m-zirconium dioxide, yttrium-for-zirconium substitution next to a hafnium-for-zirconium substitution, charge -1, atom: Y with 7 O at 2.17 to 2.35 Å, part of the defect by r2SCAN ΔSCF (remark: such values missed their lab check, which had only other elements) → Y 3d XPS chemical shift vs. Y on the Zr site (q = -1) 0.02 eV, initial-state component of the Y 3d XPS chemical shift, referenced to yttrium substituting for zirconium in the -1 charge state 0.02 eV, final-state contribution to the Y 3d core-level shift relative to Y on the Zr site in charge state -1 0.00 eV